crystal  symmetry  system  theory  remark  result
rock-salt GaN co-doped with 37.5 at.% Mg and 12.5 at.% W (cation basis)  -  zero pressure, one Ga24Mg18W6N48 SQS  DFT (LDA)  not checked against measurements  lattice parameter a 4.259 angstrom
Ag  Fm-3m, cubic  Ga_Ag at the (111) CTB  r2SCAN (VASP)  this method missed its lab check  Δγ per 1% of sites (dilute random solution estimate) -0.6 mJ/m²
α-GaN  -  Sc_Ga–As_N pair, charge +2, spin 1, about Cs symmetry, nucleus: N with 4 Ga at 1.91 to 1.97 Å, 3.23 Å from the atom with the most spin, mean of 4 alike  r2SCAN on HSE06 geometries  in a test radical the isotropic part was over 25% off the all-electron value  ¹⁴N Fermi contact hyperfine constant 4.68 MHz; dipolar hyperfine coupling T of ¹⁴N (A∥ = A_iso + 2T) 2.54 MHz
amorphous indium gallium zinc oxide with an atomic ratio of In:Ga:Zn = 1:3:6  -  Ga atom (bonded to 4 O; 2.43 Å from the defect) at interstitial H (charge -1; as a hydroxyl; nearest metals Zn at 2.4 Å, Ga at 2.4 Å, Ga at 2.6 Å, Ga at 2.8 Å and Zn at 3.1 Å)  DFT (r2SCAN)  not checked against measurements; a learned potential made the glass; metals trap two of the electrons, and in HSE06 such forms are almost never as stable as charge +1; without the cell's charged background, about 0.2 eV higher per unit of positive charge; with the core hole its sign may differ  initial-state ΔBE(Ga 1s) vs. the Ga mean in the defect-free film 0.04 eV; change in the atom's initial-state Ga 1s binding energy on introducing the defect 0.03 eV
hydrolysis of the Si–O bond in the SiO2 cluster model Si(OH)2F-OSiH3 by H2O in aqueous solution  -  +2 explicit H2O, pure H2O, associative  DLPNO-CCSD(T)/CBS//B3LYP-D4 plus ωB97M-V/SMD solvation  this method missed its lab check; the change with temperature is unreliable  log₁₀(k_TST/s⁻¹) per bond (pure H₂O, 80 °C) 0.2; log₁₀(k_TST/s⁻¹) per bond (pure H₂O, 160 °C) 0.7
CoCl2(10-14) with one added CoCl2 unit  -  reaction Co* + NH3(g) → Co(NH3)* at the added Co atom (originally bonded to 4 Cl), 1.49 nm² cell  RPBE//r2SCAN+rVV10  not checked against measurements; its electronic state is in doubt  energy of reaction for ligand uptake -1.02 eV
extra oxygen atom in an interstitial position near the boundary between Al2O3 (amorphous) and In2O3(001) (bixbyite)  -  0.0 Å into the amorphous Al2O3 from interface 2, bonded to 1 Al + 1 In + 1 O at charge +2, bonded to 4 In at charge -2  hybrid DFT (HSE06)  one site in one model; one charge is only metastable; the defect moves or rebonds away from this site; its depth differs with its charge; this method missed its lab check  0/-1 transition level above the VBM of bixbyite In2O3 3.10 eV; transition level below conduction band of bixbyite In2O3 (0/-1) -0.50 eV; thermodynamic charge-state transition energy (0/-1) measured from the valence band top of amorphous Al2O3 2.64 eV; thermodynamic transition level (0/-1), energy below the conduction band minimum of amorphous Al2O3 2.80 eV; 0/-2 transition level above the VBM of bixbyite In2O3 2.63 eV; transition level below conduction band of bixbyite In2O3 (0/-2) -0.03 eV
interstitial N at the (114)[1-10] symmetric tilt grain boundary in C11b MoSi2  -  1 solute atom per 0.81 nm²  DFT (PBEsol)  not checked against measurements; the fracture surfaces are metastable  effect of solute on work of separation, per solute atom, Rice-Wang (positive = cohesion-enhancing, negative = embrittling), without solute rearrangement to other surface sites -1.76 eV